Calculations on a Ca_La center in anti-ThCr2Si2-type La2BiO2 (1 in 10) with HSE06 yield a DOS near EF (about ±0.4 eV) of 0.147 states/eV per atom.

Calculations on NiCuAl3 intermetallic (P3m1) with MS-PBEl yield a DOS near EF (about ±0.4 eV) of 0.200 states/eV per atom.

With PBEsol, we obtain for Mn5FeGe3 (P63/mcm) a DOS near EF (about ±0.4 eV) of 0.822 states/eV per atom, a spin polarization around the Fermi energy of 2.05 % and a maximum local spin moment of 2.288 μB.

With HSE12s, we obtain for NbRh intermetallic (P2/m) a DOS near EF (about ±0.4 eV) of 0.761 states/eV per atom.

With BEEF-vdW, we obtain for Y3ScIr4 intermetallic (P4/mmm) a DOS near EF (about ±0.4 eV) of 0.409 states/eV per atom.

Calculations on a V_Rh^0 center (site 2 of 2) in Ba5Rh2Au intermetallic (Fmmm) (32-atom cell) with HSE12 yield a DOS near EF (about ±0.4 eV) of 0.523 states/eV per atom.

With PBEsol, we obtain for a Sb_Te center in PtSeTe (C2/m) (1 in 12) a DOS near EF (about ±0.4 eV) of 0.347 states/eV per atom.

With PBEsol, we obtain for a B_N center (site 2 of 3) in Hf5TiC3N3 (P3m1) (1 in 9) a DOS near EF (about ±0.4 eV) of 0.234 states/eV per atom.

With BLYP, we obtain for a P_C center in ordered Sc2CS0.5Se0.5 (P-6m2) (1 in 8) a DOS near EF (about ±0.4 eV) of 0.170 states/eV per atom.

Calculations on Sb substituting for Se (site 5 of 6) in TaW3S2Se6 (Pm) (1 in 12) with TASK yield a DOS near EF (about ±0.4 eV) of 0.392 states/eV per atom.

With HSEsol, we obtain for a V_Y^0 center in Mg3Y3CuZnAl (P-6) (27-atom cell) a DOS near EF (about ±0.4 eV) of 0.590 states/eV per atom.

With HSE06, we obtain for W substituting for Ti (site 1 of 4) in Ti8CN4 (P-4m2) (1 in 16) a DOS near EF (about ±0.4 eV) of 0.371 states/eV per atom.

With PBEsol, we obtain for an In_Pd^0 center (site 1 of 2) in CaPd6In6 intermetallic (C2/m) (26-atom cell) a DOS near EF (about ±0.4 eV) of 0.440 states/eV per atom.

With AM05, we obtain for hafnium tungsten nitride (HfW3N2) (P4mm) a DOS near EF (about ±0.4 eV) of 0.324 states/eV per atom.

With HSE12s, we obtain for a V_Ge^0 center (site 2 of 2) in barium copper germanide (Ba2CuGe3) (Fmmm) (24-atom cell) a DOS near EF (about ±0.4 eV) of 0.342 states/eV per atom.

With vdW-DF2, we obtain for Ni substituting for Fe in FeN2 (Pnnm) (1 in 8) a DOS near EF (about ±0.4 eV) of 0.911 states/eV per atom.